Computed values

Formula; Symmetry; System; Theory; Result
FeB₂ (iron diboride); Pnma; no spin; DFT-r2SCAN; "crystal density 6.12 g/cm^3; atomisation energy per atom 5.59 eV/atom; electronic density of states at the Fermi level N(EF) 0.343 per eV per atom"
FeReB; Pnma; -; DFT-r2SCAN; "crystal density 13.57 g/cm^3; formation energy with respect to competing phases 55 meV/atom; atomisation energy per atom 6.34 eV/atom; electronic density of states at the Fermi level N(EF) 0.44 per eV per atom"